A Mo atom (in F5Mo; bonded to 5 F, and to O of the surface) of reacted MoF6 (split into F5Mo (on Hf and O) and F (on Hf)) on fluorinated monoclinic HfO2(001), with 7.6 bridging F per nm² (coverage 0.95 per nm²) was studied in r2SCAN+rVV10 (remark: one of several forms of this termination; the surface is metastable, as it has a lower form; other products may be lower), where its shortest bond length Mo-F equals 1.80 Å, its longest bond length Mo-F equals 1.98 Å, its bond length Mo-O (to the surface) equals 1.82 Å and its height above the adsorbate-free surface's top heavy atom equals 1.7 Å. Within r2SCAN+rVV10, a Mo atom (bonded to 6 F, and to O of the surface) of intact adsorbed MoF6 on amorphous SiO2 with 2.1 OSiMe3 and 2.1 OH per nm² (coverage 0.69 per nm²) (remark: one small patch, and a learned potential made the glass; the surface is metastable, as it has a lower form; at best metastable, as a reacted form is lower) is found to have a shortest bond length Mo-F of 1.84 Å, a longest bond length Mo-F of 1.90 Å, a bond length Mo-O (to the surface) of 2.20 Å and a height above the adsorbate-free surface's top heavy atom of -2.2 Å.